DFT results

tetragonal ordered Mg0.5Cd0.5Te (I-42d) by PBE => lowest ω_opt(Γ) (< 0 if imaginary) 42.41 1/cm, direction-averaged optical dielectric constant 6.800, directionally averaged long-wavelength refractive index 2.608
monoclinic V2ZnBa6O12 (C2/m) by r2SCAN => net spin moment 0.0 μ_B/atom